Computed values

At the HSE06 with spin–orbit coupling level, holes in Sr4SnS5 [I4] shows a thermoelectric power at 300 K and a carrier density of 1e+18 cm⁻³ of 632 uV/K, a thermoelectric power at 300 K and a carrier density of 1e+19 cm⁻³ of 433 uV/K, a thermoelectric power at 300 K and a carrier density of 1e+20 cm⁻³ of 234 uV/K and a thermoelectric power at 300 K and a carrier density of 1e+21 cm⁻³ of 34 uV/K.
According to r2SCAN with spin–orbit coupling, holes in Cs2LiVO4 [Cmc21] (remark: The holes are so heavy that they may hop rather than move in bands, which the calculation assumes) has a thermoelectric power at 300 K and a carrier density of 1e+18 cm⁻³ of 772 uV/K, a thermoelectric power at 300 K and a carrier density of 1e+19 cm⁻³ of 573 uV/K, a thermoelectric power at 300 K and a carrier density of 1e+20 cm⁻³ of 375 uV/K and a thermoelectric power at 300 K and a carrier density of 1e+21 cm⁻³ of 177 uV/K.
At the HSE06 with spin–orbit coupling level, holes in ordered Hg<sub>0.5</sub>Zn<sub>0.5</sub>S [#8] shows a thermoelectric power at 300 K and a carrier density of 1e+18 cm⁻³ of 475 uV/K, a thermoelectric power at 300 K and a carrier density of 1e+19 cm⁻³ of 282 uV/K, a thermoelectric power at 300 K and a carrier density of 1e+20 cm⁻³ of 128 uV/K and a thermoelectric power at 300 K and a carrier density of 1e+21 cm⁻³ of 58 uV/K.
At the r2SCAN with spin–orbit coupling level, electrons in Ca2 N8 Si5 [#9] shows a thermoelectric power at 300 K and a carrier density of 1e+18 cm⁻³ of -422 uV/K, a thermoelectric power at 300 K and a carrier density of 1e+19 cm⁻³ of -230 uV/K, a thermoelectric power at 300 K and a carrier density of 1e+20 cm⁻³ of -79 uV/K and a thermoelectric power at 300 K and a carrier density of 1e+21 cm⁻³ of -14 uV/K.